Calculated properties

Within r2SCAN, the 119Sn Mössbauer spectrum of SnMgLi2Cl6 (space group R3) is found to have a chemical isomer shift of tin relative to SnO2 or CaSnO3 of 4.42 mm/s, a Sn quadrupole splitting of -0.11 mm/s, a V_zz(Sn) of 1.34 ×10²¹ V/m² and a (V_xx − V_yy)/V_zz at the Sn site of 0.00.

The 119Sn Mössbauer spectrum of SnTaHfC (space group P-3m1) was studied in r2SCAN, where its chemical isomer shift of tin relative to SnO2 or CaSnO3 equals 1.93 mm/s, its Sn quadrupole splitting equals 2.07 mm/s, its V_zz(Sn) equals -25.0 ×10²¹ V/m² and its (V_xx − V_yy)/V_zz at the Sn site equals 0.00.

Within r2SCAN, the 119Sn Mössbauer spectrum of SnPt6Pd12 (space group R-3) is found to have a chemical isomer shift of tin relative to SnO2 or CaSnO3 of 1.40 mm/s.

The 119Sn Mössbauer spectrum of SnAg2Ca (space group Fm-3m) was studied in r2SCAN, where its chemical isomer shift of tin relative to SnO2 or CaSnO3 equals 1.82 mm/s and its Sn quadrupole splitting equals 0.00 mm/s.

The 119Sn Mössbauer spectrum of SnTaZr (space group P4/nmm) was studied in r2SCAN, where its chemical isomer shift of tin relative to SnO2 or CaSnO3 equals 1.59 mm/s, its Sn quadrupole splitting equals 0.34 mm/s, its V_zz(Sn) equals -4.06 ×10²¹ V/m² and its (V_xx − V_yy)/V_zz at the Sn site equals 0.00.

The 119Sn Mössbauer spectrum of SnAcF7 (space group P2_1) was studied in r2SCAN, where its chemical isomer shift of tin relative to SnO2 or CaSnO3 equals -0.36 mm/s, its Sn quadrupole splitting equals -0.09 mm/s, its V_zz(Sn) equals 1.08 ×10²¹ V/m² and its (V_xx − V_yy)/V_zz at the Sn site equals 0.59.

The 119Sn Mössbauer spectrum of Ca3Ag8Sn (space group R3m) was studied in r2SCAN, where its chemical isomer shift of tin relative to SnO2 or CaSnO3 equals 2.24 mm/s, its Sn quadrupole splitting equals -0.02 mm/s, its V_zz(Sn) equals 0.22 ×10²¹ V/m² and its (V_xx − V_yy)/V_zz at the Sn site equals 0.00.

Within r2SCAN+rVV10, the 119Sn Mössbauer spectrum of SnFr2As2 (space group Ibam) is found to have a chemical isomer shift of tin relative to SnO2 or CaSnO3 of 1.75 mm/s, a Sn quadrupole splitting of 0.08 mm/s, a V_zz(Sn) of -0.89 ×10²¹ V/m² and a (V_xx − V_yy)/V_zz at the Sn site of 0.31.